At the r²SCAN+D3(BJ) level, LaBiO<sub>2</sub>Br<sub>2</sub> (space group P4mm) shows a median energy of the optical transitions of 6.603 eV.
According to DFT-HSE06, neutral V<sub>N</sub> (site 6 of 6) in ordered Sn<sub>1.5</sub>GeSi<sub>0.5</sub>N<sub>4</sub> (space group Cm) (28-atom cell, from the pure elements) (remark: doubtful: it includes the strain energy of another functional's geometry) has a formation energy of 1.80 eV.
According to TM, Cu<sub>Ni</sub> in ilmenite-type NiTiO<sub>3</sub> (12.5% Cu) (remark: not the ground state; doubtful: the moment doesn't fit the electron count, so bands are partly filled on this k-mesh) has a net spin moment of the cell of 13.96 μB and a largest spin moment on one atom of 1.596 μB.
According to PET-OMat-S+D3(BJ) (machine-learned potential), the (100) surface of CsNaPtAs2 (space group Cmcm) (13.6 Å film) has a surface energy of 0.50 J/m2.
At the r²SCAN+D3(BJ) level, ordered Zr<sub>0.75</sub>Ti<sub>0.25</sub>Te<sub>2</sub> (space group R-3m) shows a lattice constant a of 7.867 Å, a lattice constant c of 20.83 Å, a density of 5.991 g/cm³, a mean distance to the nearest neighbour of 2.842 Å and a mean spacing of the layers of 6.942 Å.
According to r²SCAN+rVV10, In<sub>Ag</sub> in FePd<sub>9</sub>Ag<sub>2</sub> (space group P4/mmm) (1 in 4) (remark: doubtful: it includes the strain energy of another functional's geometry) has a substitution energy of -1.73 eV.
According to r²SCAN-L, WPd<sub>6</sub>In (space group P4/mmm) has a volume of 15.7 Å³/atom.
At the TM level, CrRu2 (space group Pnma) shows a density of states within about 0.4 eV of the Fermi level of 0.870 states/eV per atom.
At the r²SCAN+D3(BJ) level, a nanosheet of Cd<sub>2</sub>SnBr<sub>6</sub> (space group C2/m) (2 layers) shows an ionization potential of 6.46 eV.
According to r²SCAN+SOC, In<sub>Si</sub> (site 2 of 3) in BaSi<sub>6</sub> (space group Cmcm) (1 in 36) has a density of states within about 0.4 eV of the Fermi level of 0.302 states/eV per atom.
At the r²SCAN+D3(BJ) level, a neutral native vanadium interstitial in CsVI<sub>3</sub> (space group P6<sub>3</sub>/mmc) (30-atom cell, from the pure elements) (remark: not the ground state) shows a formation energy of 3.25 eV.
According to DFT-r2SCAN, V substituting for W in W4MoO12 (space group I4/mmm) (1 in 8) (remark: doubtful) has a net spin moment of the cell of 5.324 μB.
At the DFT-r2SCAN level, a (110)-oriented surface of RuCoGaGe (space group F-43m) (6.2 Å film) shows a theoretical band gap of 0.00 eV.
At the DFT (LDA) level, neutral Ge<sub>Si</sub> (site 6 of 6) in GeSi<sub>5</sub> (space group R3) (48-atom cell) shows a theoretical widest gap near the Fermi level of 0.263 eV and a theoretical gap between filled and empty levels of 0.263 eV.
At the DFT-PBEsol level, a (110) film of MgHfZrAg (about 9 Å thick, with Zn for the outermost Ag) shows a mean distance to the nearest neighbour of 2.855 Å, a height between the outermost atoms of 6.757 Å and a distance from a replaced site to the nearest atom of the rest of the film of 2.785 Å.
According to DFT-HSE06, Mg<sub>4</sub>ZrZn<sub>5</sub> (space group P4/mmm) has a theoretical band gap of 0.00 eV.